{"compound": "TaW2", "space_group": "Fmmm", "system": "(001) surface, 6.8 Å film", "method": "DFT-PBEsol", "work function [eV]": 4.9}
{"compound": "ZnSn3Te4", "space_group": "Pm-3m", "method": "LDA (VWN)", "remark": "doubtful", "density of states within about 0.4 eV of the Fermi level [states/eV per atom]": 0.204}